Sr2FePtO6 in P21/c, at 300 K
functional: r²SCAN+U
lattice thermal conductivity (a): 2.6 W/(m K)
lattice thermal conductivity (b): 2.8 W/(m K)
lattice thermal conductivity (c): 2.4 W/(m K)

monoclinic Al(OH)2Br·2H2O in C2/c, #15, holes
functional: HSE06+SOC
remark: The holes are so heavy that they may hop rather than move in bands, which the calculation assumes
Seebeck coefficient at 900 K (doping 1e+18 per cm³): 862 μV/K
Seebeck coefficient at 900 K (doping 1e+19 per cm³): 663 μV/K
Seebeck coefficient at 900 K (doping 1e+20 per cm³): 465 μV/K
Seebeck coefficient at 900 K (doping 1e+21 per cm³): 267 μV/K

trigonal GaGeO3 in P-31m, #162, at a temperature of 600 K
functional: r2SCAN
lattice thermal conductivity (a): 13 W/(m K)
lattice thermal conductivity (b): 13 W/(m K)
lattice thermal conductivity (c): 8.7 W/(m K)

Eu2BrClF2 in P4mm, at 600 K
functional: r2SCAN
frequency below which heat is carried in 100 nm grains (50%): 52 cm-1
frequency below which heat is carried in 100 nm grains (90%): 229 cm-1

alpha-B2O3 in P3121
functional: r2SCAN
highest phonon frequency: 1588 cm-1
highest longitudinal phonon frequency at gamma: 1588 cm-1
mean phonon frequency: 714 cm-1
Debye temperature of the mean phonon frequency: 1370 K
widest phonon gap: 76 cm-1
zero point energy: 132.9 meV/atom
lab value: B2O3 (amorphous): Debye temperature = 259 K (from elastic constants, sound velocities)

β-PrZnPO in R-3m
functional: r2SCAN
remark: 4f levels left out
energy above hull: 0.0 meV/atom
density: 5.80 g/cm³

fresnoite-type Rb2V3O8
functional: r²SCAN+U and HSE06
highest polar longitudinal frequency: 1050 cm-1

2H-SnS2
functional: r²SCAN+rVV10
mean phonon frequency (Sn): 138 cm-1
mean phonon frequency (S): 250 cm-1